Task: estimate the HSE06+D3 result for (CH3Cl)2(Cl2) in P-1 (remark: relaxed again to an a axis 17% shorter than its try's).
Answer: HSE06 main Raman peak position in the region above 50 cm⁻¹ 520 cm⁻¹ and highest zone-centre vibrational wavenumber from HSE06, excluding the LO shift 3215 cm⁻¹

Q: What does HSE06 give for GeS2 in Cc (remark: relaxed again to an a axis 22% longer than its try's, with a line 71% as strong at 365 cm⁻¹)?
A: The HSE06 main Raman peak position in the region above 50 cm⁻¹ is 55 cm⁻¹.